Calculations on an O atom (bonded to 2 Ga and 1 Zn at 1.86 to 1.98 Å) in amorphous InGaZnO4 (cooled at 3 K/ps) (defect-free, quenched sample 4) with r²SCAN with semicore states (remark: such values missed their lab check; a learned potential made the glass) yield a quadrupole coupling C_Q of ¹⁷O of 5.09 MHz.